Simulation summary

Calculations on PbLa3 (Pm-3m, no. 221) with LDA yield a near-Fermi-level density of states (DOS, window half-width ≈ 0.2 eV) of 1.330 states/eV per atom, a shear modulus (VRH average) of 24.01 GPa, a VRH Young's modulus of 61.82 GPa, a C11 of 70.19 GPa, a C12 of 37.60 GPa and a C44 of 31.14 GPa.
Calculations on Al4Zn3MnTa4 (Amm2, no. 38) with PBE yield a theoretical gap between occupied and unoccupied bands at the sampled k-points (may overestimate the band gap, reported as 0 below 0.1 eV) of 0.00 eV.
Calculations on Ti2PbCaO6 (I4mm, no. 107) with PBE0 yield a theoretical band-gap energy of 4.1 eV.
With PBE+D3, we obtain for Ag2Se (Pn-3m) (remark: without LO-TO splitting) a highest optical phonon frequency at Γ of 277 cm^-1.
Calculations on SnSeTe (R3m, no. 160) with LDA yield a formation enthalpy of -0.1 eV per atom.
Calculations on ordered Sb2Se1.5Te1.5 (C2/m, no. 12) with LDA yield a formation enthalpy of -0.2 eV per atom.
Calculations on GeZr2O6 (C2, no. 5) (uniaxial strain ε = +1% along [001]) with PBE yield a longest O–neighbour distance in the first coordination sphere of 1.968 angstrom.
Calculations on Pd2Ag7Cu3Sn4 (Pm) (-2.4% uniaxial strain along [001]) with PBEsol yield an a of 5.854 angstrom, a length of lattice vector b of 4.609 angstrom, a c-axis length of 9.853 angstrom, a ρ of 10.20 g/cm3, an average nearest-neighbor distance of 2.766 angstrom and a smallest first-neighbour distance of palladium of 2.746 angstrom.